| Compound | Case | Method | Remark | dTS(H–O) of the bond formed in the reaction [angstrom] | dTS(O–Si) of the bond formed in the reaction [angstrom] | dTS(O–H) of the bond cleaved in the reaction [angstrom] | dTS(O–Si) of the bond cleaved in the reaction [angstrom] | TS imaginary frequency (lower bound) [cm^-1] |
|---|---|---|---|---|---|---|---|---|
| methylated a-SiO2 (SiOCH model) with 2.8 Si-CH3 and 1.4 OH per nm² | reaction Si(OH)(OtBu)3 → C12H27O4Si* + H* (by O-H scission, opening one of the surface's Si-O bonds; Si(OH)(OtBu)3 = tris(tert-butoxy)(hydroxy)silane), 1.45 nm² supercell | r2SCAN+rVV10 | one patch of a glass that a learned potential made; the slab may have a lower form | 1.17 | 1.87 | 1.26 | 1.90 | 954 |